Calculated properties

beta-TaON (P21/c), interstitial N | r2SCAN, against HSE06's band edges | defect's donor level, below the conduction-band bottom 1.32 eV | defect's acceptor level, above the valence-band top 1.80 eV | defect's deepest level, from the nearer band edge 1.32 eV
Cu3 P1 S2 Se2 (Pmn21), Cu-site Ru (Ru_Cu) | r2SCAN, against HSE06's band edges | defect's donor level, below the conduction-band bottom 0.90 eV | defect's acceptor level, above the valence-band top 1.29 eV | defect's deepest level, from the nearer band edge 0.67 eV
Ag2 In2 S5 Zn1 (Cm), Al interstitial defect (Al_i) | a hydrogen-like model (on r2SCAN's band mass) (remark: a hydrogen-like estimate) | defect's donor level, below the conduction-band bottom 0.02 eV | defect's deepest level, from the nearer band edge 0.21 eV
clinoenstatite (MgSiO3) (P21/c), interstitial S | r2SCAN, against HSE06's band edges | defect's donor level, below the conduction-band bottom 4.28 eV | defect's deepest level, from the nearer band edge 2.59 eV